Calculated properties

HSE06 hybrid DFT gives cubic VCrFeAl [F-43m, #216] a theoretical band gap of 0.0 eV.